DFT results

Task: estimate the r2SCAN result for the (001) face of Rb$_2$RuO$_4$ (Pnma, No. 62) (Rb termination above 2 O, from the bulk band edges).
Answer: electron affinity 2.14 eV

Q: What does r2SCAN with HSE06 band edges give for O vacancy in BaSr2AlO4F (I4/mcm)?
A: The charge-state transition level (2+/1+) referenced to the VBM is 2.39 eV, the charge-state transition level (2+/1+) under the CBM is 3.72 eV, the charge-state transition level (1+/0) referenced to the VBM is 3.35 eV, the charge-state transition level (1+/0) under the CBM is 2.77 eV, the charge-state transition level (0/1-) referenced to the VBM is 5.93 eV and the charge-state transition level (0/1-) under the CBM is 0.19 eV.

Q: What does HSE06 give for the $\mathrm{V_{O}}$ defect in YInO$_3$ (P6$_3$cm, No. 185) (site 6c at 0.31 0 0.1) (remark: further charges may be stable)?
A: The free-to-bound emission linewidth at 300 K (hole capture in charge state +1) is 0.63 eV.

Task: estimate the r2SCAN with HSE06 band edges result for the $\mathrm{V_{O}}$ defect in La$_2$SiO$_4$Se (Pbcm, No. 57) (site 8e at 0.23 0.58 0.03).
Answer: 0–0 transition energy for electron capture starting from charge state +2 2.63 eV, relaxation energy E$_{rel}$ (electron capture, initial charge +2) 1.64 eV, average phonon energy ⟨ħω⟩ for electron trapping at a defect of charge +2 20 meV, lower limit on the Huang–Rhys factor for electron capture by a center of charge +2 81.8, classical barrier for nonradiative electron capture in the +2 charge state 0.15 eV and PL band maximum ħω_max for radiative capture of a CBM electron in charge state +2 1.00 eV